First-principles data

Crystal, Theory, Remark, Result
"Sb-for-Ge substitution at plane 2, site 4 (3 Ge + 1 Si coordination) in a-Ti0.33(Si,Ge)0.67-on-Si0.5Ge0.5 contact sample 1", DFT-r2SCAN, -, "volume added by the dopant 7.02 Å³; energy left once the dopant is taken out 0.00015 eV; volume change left once the dopant is taken out, in size 0.11 Å³"
"Sb for Si in plane 1 (site 2, with 1 Ti and 4 Si as neighbours) at a contact of amorphous Ti0.50Si0.50 on Si, wide sample 9", "r²SCAN (VASP, unrelaxed, k points: 3, spin orbit: False)", -, segregation energy from the bulk -0.65 eV; shift of the electron barrier -0.081 eV
Σ5(210) grain boundary in Ir with substitutional Cl at the loose site, "r²SCAN (VASP, on a learned potential's structure, cutoff ev: 450, mesh ang: 32)", -, segregation energy per defect -2.29 eV
"single P hop via Si⁰-Si²⁺-O (Si(110)/SiO2 interface, model A, entry #40, r(Si-Si) = 2.33 Å, θ(Si-O-Si) = 145°)", PET-MAD (a learned potential), -, migration barrier 0.46 eV
reaction in which SiH(NH2) inserts into the bond between H3Si and SH, "CCSD(T) (PySCF, basis: cc-pV(T+d)Z)", -, reaction energy -153.78 kJ/mol
"S in a void of the film (site 3, with 1 Hf and 5 Si as neighbours) at a contact of amorphous Hf0.50Si0.50 on Si, sample 4", DFT-r2SCAN, -, "volume added by the dopant 10.3 Å³; energy left once the dopant is taken out 0.14 eV; volume change left once the dopant is taken out, in size 8.0 Å³"
"oxygen on V(110), after 300 L of O2 at 600 K", the mean of r²SCAN and BEEF-vdW, a bulk oxide is more stable, adsorption energy of the last O atoms -2.47 eV; mean O adsorption energy -4.30 eV
"Ga for Si in plane 1 (site 3, with 1 Ti and 3 Si as neighbours) at a contact of amorphous Ti0.33Si0.67 on Si, sample 4", "r²SCAN (our DFT code, on VASP's structure, k points: 4)", -, segregation energy from the bulk -0.97 eV; shift of the electron barrier 0.150 eV
reaction in which Si(NH2)(SiH3) inserts into the bond between H3Si and OH, "MP2 (PySCF, basis: jun-cc-pV(Q+d)Z)", -, reaction energy -171.19 kJ/mol
"Li hopping along O-Si⁴⁺-O at a Si(001)/SiO2 interface, model B (around 30: Si-O-Si 153° and 157°) at +1.0% strain with charge +1", "r²SCAN (VASP, relaxed, cutoff ev: 600, force limit: 0.02)", -, migration barrier 0.32 eV
O/Cu(111) system after a total O2 exposure of 30 L at T = 400 K, r²SCAN (VASP), -, adsorption energy of the last O atoms -1.71 eV; mean O adsorption energy -1.76 eV
"As migration path Ge(on Si3+)-NH(on O)-Si4+ (SiO2/Si(111) interface, model A, across #33, Si-O-Si 149 deg, strain ε = -2.5%)", DFT-HSE06, -, formation energy relative to the atom in crystalline Si 2.66 eV; energy change in the hop 1.05 eV
"antimony dopant replacing silicon at site 1 of atomic plane 2 (coordinated by 4 Si) at the interface between silicon and amorphous Pt0.50Si0.50, sample 4", HSE06+SOC, -, segregation energy from the bulk -1.14 eV; shift of the electron barrier -0.407 eV
"Ga for Ge in the film (site 1, with 5 Ti and 1 Ge as neighbours) at a contact of amorphous Ti0.50(Si,Ge)0.50 on Si0.5Ge0.5, sample 13", "r²SCAN (VASP, unrelaxed, k points: 2)", -, segregation energy from the bulk -0.55 eV; shift of the electron barrier -0.002 eV
"aluminum dopant replacing silicon at site 1 of atomic plane 4 (coordinated by 4 Si) at the interface between silicon and amorphous Ti0.50Si0.50, sample 14", a tunnelling model on HSE06+SOC, -, log10 of the contact resistivity in Ω cm² -9.16
(10-11) grain boundary in Ru with C at interstitial sites 1 and 2, "LDA (VASP, on a learned potential's structure, mesh ang: 32)", -, segregation energy per defect -0.48 eV; boundary energy -0.55 J/m²
oxygen on Re(0001) at +2% strain, r²SCAN (VASP), -, O adsorption energy at 1/4 ML -3.90 eV; O adsorption energy from 1/4 to 1/2 ML -3.84 eV
F3Si-OCF3 (g), CCSD(T) at the basis limit, -, Si-O bond energy 5.975 eV; reaction energy with an F atom -1.207 eV; reaction energy with a CF radical -2.459 eV
"Σ = 13 (510) boundary in molybdenum with two atoms missing (one from the expanded site, one from the compressed site)", DFT-r2SCAN, -, segregation energy per defect -3.00 eV; boundary energy 1.999 J/m²; excess volume 0.226 Å; specific resistance 0.584 fΩ m²
"arsenic diffusing along the Si²⁺–O–Si³⁺ bridge (across site 30, ∠Si–O–Si = 171°) at a rough Si(001)/SiO2 interface strained by +6.0%", "PET-MAD (a learned potential, repeats: 2x2x1)", -, energy change in the hop 0.190 eV
(11-23) GB in Ru, "LDA (CP2K, unrelaxed, basis: double-ζ polarised, grid ry: 600, mesh ang: 28, transmission mesh ang: 130)", -, specific resistance 0.651 fΩ m²
"B-doped a-Hf0.50Si0.50/Si contact sample 4 (dopant on Si site 2, layer 1, coordination: 1 Hf + 3 Si)", "r²SCAN (our DFT code, unrelaxed, spin orbit: False)", -, segregation energy from the bulk -0.63 eV; shift of the electron barrier 0.119 eV
Σ19(116) grain boundary in molybdenum with interstitial carbon at site 3 and with sulfur and oxygen replacing the host atoms at the spacious and compressed sites respectively, DFT-r2SCAN, -, segregation energy per defect -1.55 eV; boundary energy -0.29 J/m²; excess volume 1.23 Å; specific resistance 1.298 fΩ m²
"oxygen on a monolayer of Pt on Ru(0001), after 3 L of O2 at 250 K", kinetic Monte Carlo on the mean of r²SCAN and BEEF-vdW, -, oxygen coverage 0.00 ML
"boron dopant replacing silicon at site 1 of atomic plane 4 (coordinated by 4 Si) at the interface between silicon and amorphous Co0.50Si0.50, sample 3", DFT-r2SCAN, -, "volume added by the dopant -10.4 Å³; energy left once the dopant is taken out -0.021 eV; volume change left once the dopant is taken out, in size 0.81 Å³"
Σ5(310) molybdenum grain boundary with co-segregated interstitial oxygen (site 1) and interstitial sulfur (site 2), DFT-r2SCAN, -, excess volume 1.19 Å; specific resistance 1.464 fΩ m²
"P for Ge in the film (site 1, with 1 Ti and 4 Ge as neighbours) at a contact of amorphous Ti0.33(Si,Ge)0.67 on Si0.5Ge0.5, sample 2", DFT-r2SCAN, -, "volume added by the dopant -2.63 Å³; energy left once the dopant is taken out 0.00054 eV; volume change left once the dopant is taken out, in size 0.0075 Å³"
Σ5(210) CSL boundary in Cu decorated with O at interstice no. 1, DFT-r2SCAN, -, segregation energy per defect -1.05 eV; excess volume 0.703 Å
"Sn for Ge in plane 2 (site 4, with 2 Ge and 2 Si as neighbours) at a contact of amorphous Ni0.50(Si,Ge)0.50 on Si0.5Ge0.5, sample 2", DFT-r2SCAN, -, "volume added by the dopant 5.59 Å³; energy left once the dopant is taken out -0.0012 eV; volume change left once the dopant is taken out, in size 0.36 Å³"
"sample 13 of Si0.5Ge0.5 contacted by amorphous Ti0.50(Si,Ge)0.50 with the Si atom at site 1 of plane 1 (adjacent to 2 Ge and 2 Si) replaced by Al", HSE06+SOC, -, segregation energy from the bulk -0.41 eV; shift of the electron barrier 0.130 eV
Mo Σ9(221) GB with O segregated to the spacious substitutional site, "LDA (CP2K, on a learned potential's structure, mesh ang: 28, transmission mesh ang: 130)", -, specific resistance 1.092 fΩ m²
reaction in which Si(OH)(NH2) inserts into the bond between H3Si and PH2, "MP2 (Psi4, basis: jun-cc-pV(Q+d)Z)", -, binding energy of the complex 8.34 kJ/mol